| Formula | Symmetry | System | Functional | Remark | Surface energy [J/m²] |
|---|---|---|---|---|---|
| Co4Ca | I4/mmm | (001) facet | r2SCAN | - | 1.52 |
| Pd3Ni3La6P16S | P-43n | (100) facet, spin-restricted | r2SCAN | - | 1.06 |
| TiHfZn2N4 | Pc | (102) facet | r2SCAN | - | 1.32 |
| Ga8NiCo | P4/mmm | (112) facet, spin-restricted | r2SCAN | - | 1.04 |
| ZnLiKSbP | P4/nmm | (101) facet | r2SCAN+rVV10 | - | 0.48 |
| ZnHgSi2P4 | I-4 | (101) facet | r2SCAN | may be polar | 0.98 |
| AlZn2CuS4 | I-4 | (102) facet | r2SCAN | - | 0.62 |
| Al2RuZr6 | P-62m | (11-21) facet | r2SCAN | - | 1.75 |
| MgAg2SiTe4 | I-4 | (102) facet | r2SCAN+rVV10 | - | 0.46 |
| Si2ON2 (disilicon dinitride oxide) | Imm2 | (010) facet | r2SCAN | - | 2.33 |
| Ga2OCl4 | P-1 | (111) facet | r2SCAN+rVV10 | - | 0.23 |
| SnSb4As3 | R3m | (10-11) facet | r2SCAN | - | 0.32 |
| Be4TeSe3 | P-43m | (331) facet | r2SCAN+rVV10 | - | 0.83 |
| HgMg2Se3 | Cc | (13-3) facet | r2SCAN+rVV10 | - | 0.52 |
| CsNaY3O2F9 | P1 | (221) facet | r2SCAN+rVV10 | - | 0.60 |
| Zr3SiC2 | P6_3/mmc | (0001) facet | r2SCAN | - | 2.22 |
| GeSiBr | P-3m1 | (0001) facet | r2SCAN+rVV10 | - | 0.12 |
| Ti3GeO8 | P-4m2 | (101) facet | r2SCAN+rVV10 | - | 1.01 |
| PtPdSe2 | Pmmm | (001) facet | r2SCAN | - | 0.40 |
| PdBaS2 | Cmcm | (010) facet | r2SCAN+rVV10 | - | 0.59 |
| InAgTl2Sb2Te2Se4 | P-3m1 | (0001) facet | r2SCAN | may be polar | 0.41 |
| TiSnO3 | I4/m | (310) surface | r2SCAN | - | 0.28 |
| Mg3As2 (magnesium arsenide) | Fdd2 | (010) facet | r2SCAN+rVV10 | - | 0.73 |
| Cu6NaKS4 | Cm | (010) facet | r2SCAN+rVV10 | - | 0.68 |
| Be10O7N2 | R3m | (10-11) surface | r2SCAN | - | 1.51 |
| SrCaIn4Sb2As2 | P21/m | (001) surface | r2SCAN+rVV10 | - | 0.79 |
| In5CdO8 | F-43m | (211) facet | r2SCAN+rVV10 | - | 1.16 |
| SbSiSe3 | P2_1/c | (011) facet | r2SCAN+rVV10 | - | 0.32 |
| CuLiSi | Pnma | (210) facet | PBEsol | - | 0.75 |
| SnCa3Te4 | Pm-3m | (310) facet | r2SCAN | - | 0.42 |
| TaSi2 | I4/mmm | (102) surface | PBEsol | - | 2.30 |
| Re2Mg2Te5 | R-3 | (10-11) facet | r2SCAN | may be polar | 0.18 |